Calculated properties

CsSrH3 in Pm-3m by r²SCAN -> magnetic moment 0.00 μB per atom
MnAlSi in P4/nmm by r2SCAN+rVV10 -> magnetic moment 0.00 μB per atom
Hf3Pd in Cmcm by r²SCAN -> magnetic moment 0.00 μB per atom
Bi2Ge3Te6 in R-3m by r2SCAN+rVV10 -> magnetic moment 0.00 μB per atom
Li7I8 in Cm by r2SCAN+D4 -> magnetic moment 0.00 μB per atom
Ti4VC5 in C2/m by r²SCAN -> magnetic moment 0.00 μB per atom
Tl2SrO2 in P-3m1 by r²SCAN -> magnetic moment 0.00 μB per atom
LiAl5S8 in P4332 by r²SCAN -> magnetic moment 0.00 μB per atom